Computed values

HSE06 gives the (010) face of triclinic RbBi₂Br₇ in P1̄ (9.1 Å thick film) an IP of 7.5 eV.